Simulation summary

HSE06 on r²SCAN geometries run on GaAs (gallium arsenide) in F4̄3m, perfect 60° dislocation, Burgers vector 1/2⟨110⟩, line along ⟨110⟩, glide plane (111), core structure: Ga core: glide set, with a 5/7 ring and a single period; As core: glide set, with a 5/7 ring and its core atoms paired along the line, dipole array with cores 20 Å apart (remark: the same calculation in r2SCAN missed its lab check) finished: core energy above that of the lowest structure in r2SCAN (mean of the As and Ga cores) = 0.023 eV/Å